DFT results

Sr₂Mg₂Sb₃ in C2/m, at T = 300 K; r²SCAN+rVV10; median mean free path of heat-carrying phonons: 24 nm; median phonon group velocity (heat-carrying modes): 1.9 km s⁻¹; median relaxation time of heat-carrying phonons: 12 ps
sillenite-type Bi₁₂TiO₂₀, p-type transport; r²SCAN with spin–orbit coupling; thermoelectric power (TEP) at 900 K with doping of 1e+18 per cubic centimetre: 775 uV/K; thermoelectric power (TEP) at 900 K with doping of 1e+19 per cubic centimetre: 577 uV/K; thermoelectric power (TEP) at 900 K with doping of 1e+20 per cubic centimetre: 380 uV/K; thermoelectric power (TEP) at 900 K with doping of 1e+21 per cubic centimetre: 190 uV/K
RuOF₃ in P2₁2₁2₁; r²SCAN; F_vib(50 K): 66 meV per atom; F_vib(100 K): 65 meV per atom; F_vib(200 K): 55 meV per atom; F_vib(298 K): 38 meV per atom; F_vib(600 K): -50 meV per atom; F_vib(1000 K): -222 meV per atom
Sc₄GeTe₃ in Cmmm; r²SCAN; directionally averaged linear thermal expansion coefficient αL at 1000 K: 13.7 ppm/°C; directionally averaged linear thermal expansion coefficient αL at 1300 K: 13.9 ppm/°C
SrAl₄O₇ in Pmn2₁; r²SCAN; nearest-neighbour Al–O distance: 1.73 angstrom; nearest-neighbour Sr–O distance: 2.38 angstrom
B20 PtAl in P2₁3; HSE06 with spin–orbit coupling; intrinsic conductivity normalised by the relaxation time τ at 300 K: 150 ×10¹⁸ per Ω m s; intrinsic conductivity normalised by the relaxation time τ at 600 K: 150 ×10¹⁸ per Ω m s; intrinsic conductivity normalised by the relaxation time τ at 900 K: 160 ×10¹⁸ per Ω m s
YAlO₃ in R3̄c; r²SCAN; static dielectric constant: 42.8; vs expt.: YAlO3 (orthorhombic, Pnma): static permittivity = 16 (at 1 MHz)
K₃As in P6₃/mmc; r²SCAN+rVV10 (remark: has imaginary modes); most negative phonon frequency: -20 cm^-1; ω_max: 159 cm^-1; maximum ωLO(Γ): 159 cm^-1
MgHg2Cd2Se5 in I-4m2; r²SCAN+rVV10 and r²SCAN (remark: signs depend on the cell's orientation); piezoelectric matrix element e15 (stress-charge form): -0.31 C m⁻²; piezoelectric matrix element e31 (stress-charge form): -0.28 C m⁻²
HoAgSn in P6₃mc, conduction-band electrons; HSE; thermoelectric power (TEP) at 600 K with doping of 1e+18 per cubic centimetre: -20 uV/K; thermoelectric power (TEP) at 600 K with doping of 1e+19 per cubic centimetre: -20 uV/K; thermoelectric power (TEP) at 600 K with doping of 1e+20 per cubic centimetre: -21 uV/K; thermoelectric power (TEP) at 600 K with doping of 1e+21 per cubic centimetre: -23 uV/K
orthorhombic Sm₂TiO₅; r²SCAN; F_vib(50 K): 63 meV per atom; F_vib(100 K): 62 meV per atom; F_vib(200 K): 52 meV per atom; F_vib(298 K): 35 meV per atom; F_vib(600 K): -54 meV per atom; F_vib(1000 K): -228 meV per atom
ordered Sc₁.₅In₀.₅N in P6₃/mmc; r²SCAN; superconducting transition temperature for μ* = 0.10: 0.00 K; superconducting transition temperature for μ* = 0.16: 0.00 K
Ba5Ti2N6 in P-1, at 300 K; r²SCAN; intragrain lattice thermal conductivity along a for a grain size of 100 nm: 0.99 W/(m·K); b-axis lattice thermal conductivity of a single 100 nm grain: 1.1 W/(m·K); lattice thermal conductivity along the c axis within a single 100 nm grain: 1.1 W/(m·K)
high-pressure orthorhombic FeP₄, conduction-band electrons; r²SCAN with spin–orbit coupling (remark: The undoped crystal's own electrons and holes change the coefficient by 10 μV/K or more up to 10¹⁸ per cm³ at 900 K, and the second set's often at heavier doping and lower temperature too. Those values hang on the gap, and on giving electrons and holes the same relaxation time. r2SCAN usually makes a gap too narrow. HSE06 gives these bands a gap of 1.81 eV); thermoelectric power (TEP) at 300 K with doping of 1e+18 per cubic centimetre: -540 uV/K; thermoelectric power (TEP) at 300 K with doping of 1e+19 per cubic centimetre: -347 uV/K; thermoelectric power (TEP) at 300 K with doping of 1e+20 per cubic centimetre: -186 uV/K; thermoelectric power (TEP) at 300 K with doping of 1e+21 per cubic centimetre: -87 uV/K
CaYPt2 in P4/mmm; PBEsol with spin–orbit coupling; bulk resistivity at room temperature: 8.4 μΩ cm
Na₄SiO₄ in P1̄, conduction-band electrons; HSE06 with spin–orbit coupling; thermoelectric power (TEP) at 300 K with doping of 1e+18 per cubic centimetre: -398 uV/K; thermoelectric power (TEP) at 300 K with doping of 1e+19 per cubic centimetre: -208 uV/K; thermoelectric power (TEP) at 300 K with doping of 1e+20 per cubic centimetre: -65 uV/K
CaCu2O4 in I41/a; r²SCAN; static dielectric constant: 11.6
LaFeTeO₆ in P3̄1c; r²SCAN+U; La RMS displacement per axis at 0 K: 0.035 angstrom; Fe RMS displacement per axis at 0 K: 0.040 angstrom; Te RMS displacement per axis at 0 K: 0.029 angstrom; O RMS displacement per axis at 0 K: 0.057 angstrom
LaY₃V₄O₁₆ in C222, at T = 300 K; r²SCAN; frequency ω at which the normalized cumulative κL reaches 50%: 68 cm^-1; frequency ω at which the normalized cumulative κL reaches 90%: 180 cm^-1
CaAsP in Pm, at T = 300 K; r²SCAN; median speed of the phonons responsible for heat conduction along the hardest heat-flow direction: 2.1 km s⁻¹; median lifetime of phonons carrying heat along the worst-conducting direction: 15 ps
K2NiF4-type Ca2SiO4 in I4/mmm; r²SCAN; maximum polar LO phonon wavenumber: 835 cm^-1
BaCd₂P₂ in P3̄m1; r²SCAN+rVV10; rms displacement of Ba along c at 298 K: 0.096 angstrom; r.m.s. amplitude of thermal vibration of Ba transverse to the c-axis at T = 298 K: 0.092 angstrom; rms displacement of Cd along c at 298 K: 0.104 angstrom; r.m.s. amplitude of thermal vibration of Cd transverse to the c-axis at T = 298 K: 0.104 angstrom; rms displacement of P along c at 298 K: 0.094 angstrom; r.m.s. amplitude of thermal vibration of P transverse to the c-axis at T = 298 K: 0.088 angstrom
Na₃MoO₃N in Pmn2₁; r²SCAN (remark: signs depend on the cell's orientation); SHG coefficient d33: 5.28 pm/V; SHG coefficient d32: 1.72 pm/V; SHG coefficient d31: 1.47 pm/V
CaLaFeTaO₆ in Pc, at T = 600 K; r²SCAN+U; a-axis lattice thermal conductivity: 1.9 W/(m·K); lattice thermal conductivity along [010]: 1.6 W/(m·K); κL along c: 1.9 W/(m·K)
CaNi₃(CO₃)₄ in R32; r²SCAN+U and HSE06; peak electromechanical coupling k² of the shear thickness mode: 5.0 %; maximum clamped-film piezoelectric constant e31,f: 0.68 C m⁻²; maximum piezoelectric energy-harvesting figure of merit (FOM): 6.6 GPa
half-Heusler TiPtSn in F4̄3m; r²SCAN; orientationally averaged static dielectric constant ε(0): 23.9; average polar optical phonon (POP) energy: 29 meV; mean energy of the phonon modes ⟨Eph⟩: 21 meV
Ti2FeNiSb2 in R3m; r²SCAN; maximum longitudinal piezoelectric stress coefficient: 1.66 C m⁻²; longitudinal d_max: 11.3 pC/N; maximum piezoelectric strain constant in shear: 20.1 pC/N; hydrostatic d coefficient magnitude: 1.3 pC/N; largest longitudinal piezoelectric voltage constant: 36.8 mV m/N; highest thickness coupling coefficient k_t²: 3.9 %
GdV₆Sn₆ in P6/mmm; r²SCAN; F_vib(50 K): 30 meV per atom; F_vib(100 K): 26 meV per atom; F_vib(200 K): 8 meV per atom; F_vib(298 K): -22 meV per atom; F_vib(600 K): -156 meV per atom; F_vib(1000 K): -394 meV per atom
Bi₂MgO₄ in C2/m, at T = 300 K; r²SCAN; lattice contribution to the thermal conductivity: 3.9 W/(m·K); lattice thermal conductivity κ_pure of isotopically pure material: 3.9 W/(m·K); lattice thermal conductivity including grain-boundary scattering (100 nm grains): 3.1 W/(m·K); lattice heat diffusivity: 1.7 mm²/s; volumetric heat capacity at constant volume: 2.28 MJ/(m³ K); heat-capacity-weighted anharmonic linewidth-to-frequency ratio in percent: 4.5
BaMgSi in P4/nmm, p-type transport; HSE06 with spin–orbit coupling; thermoelectric power (TEP) at 900 K with doping of 1e+18 per cubic centimetre: 28 uV/K; thermoelectric power (TEP) at 900 K with doping of 1e+19 per cubic centimetre: 30 uV/K; thermoelectric power (TEP) at 900 K with doping of 1e+20 per cubic centimetre: 40 uV/K; thermoelectric power (TEP) at 900 K with doping of 1e+21 per cubic centimetre: 49 uV/K
FeB₂O₄ in P1̄, at T = 300 K; r²SCAN+U; third-order force as a percentage of the second-order force for classical thermal displacements: 11; percentage share of four-phonon interactions in the scattering of heat-conducting phonons: 7; 100 × κC/(κP + κC): 3
NiF3 in R-3, at 600 K; r²SCAN+U; lattice contribution to the thermal conductivity: 5.5 W/(m·K); lattice thermal conductivity κ_pure of isotopically pure material: 5.5 W/(m·K); lattice thermal conductivity including grain-boundary scattering (100 nm grains): 4.5 W/(m·K); lattice heat diffusivity: 1.5 mm²/s; volumetric heat capacity at constant volume: 3.62 MJ/(m³ K); heat-capacity-weighted anharmonic linewidth-to-frequency ratio in percent: 4.5